optB88-vdW run on tetragonal SrMn₂C₂ (100) (I4/mmm, No. 139), 7.1 Å thin film finished: net magnetic moment μ = 0.6 μ_B/atom
GGA-PBEsol run on orthorhombic ErGa (100) (Cmcm, No. 63), 4.3 Å thin film finished: net magnetic moment μ = 1.2 μ_B/atom
TASK run on orthorhombic LiNd₂O₃H (Immm, No. 71) finished: net magnetic moment μ = 0.9 μ_B/atom
SOGGA run on BaSrCuGe, (112̄0) slab, thickness t ≈ 9 Å (ordered-cell indices), Li substitution at the outermost Ba sites (remark: doubtful) finished: net magnetic moment μ = 0.0 μ_B/atom